Computed values

- AgCd₂AlS₄ (I-42m), (100) surface plane, film 14.3 angstroms in thickness: HSE06 conduction band minimum below the vacuum level 4.8 eV
- Al2AsSb (P3m1), (11-20) surface, 10.4 Å film: vdW-DF3-opt1 conduction band minimum below the vacuum level 4.0 eV
- SrCoTeO₅ (C2/c), (110) surface plane, film 10.4 angstroms in thickness: HSE06 conduction band minimum below the vacuum level 2.9 eV
- YAlCO (R-3m), (11-20) surface plane, film 3.4 angstroms in thickness: r²SCAN+D3(BJ)-ATM conduction band minimum below the vacuum level 2.0 eV